Simulation summary

When hexagonal HoMn2 in P6_3/mmc is calculated with r2SCAN meta-GGA (remark: 4f moments left out), the magnetization M is 0.0 Bohr magnetons per atom. Measurements on it find a saturation moment per atom of 2.5 μB (C14 hexagonal Laves, 4 K, net of Ho and Mn sublattices, neutron profile refinement). We ran r2SCAN meta-GGA on ScTiN2 in I41/amd and found that its bulk modulus B is 252 GPa. We ran r2SCAN meta-GGA on Li2Ni2N in P4/mmm and found that its E_form is -0.3 eV per atom. When BiAl2S4 in P4/nnc is calculated with perturbation theory (r2SCAN), the electronic relative permittivity ε_el provided to AMSET is 5.9. When rhombohedral LiScSeS in R3m is calculated with r2SCAN meta-GGA, the bulk modulus B is 54 GPa. When orthorhombic BaNb6O16 in Amm2 is calculated with r2SCANh, the high-frequency relative permittivity is 5.37, the frequency of the lowest Γ-point optical mode is -253 cm^-1 and the maximum phonon frequency ω_max at Γ (with NAC) is 964 cm^-1. When Ta4C3 in C2/m is calculated with r2SCAN meta-GGA, the E_form is -0.7 eV per atom. We ran r2SCAN meta-GGA on hexagonal LuMn6Ge6 in P6/mmm and found that its bulk modulus B is 137 GPa.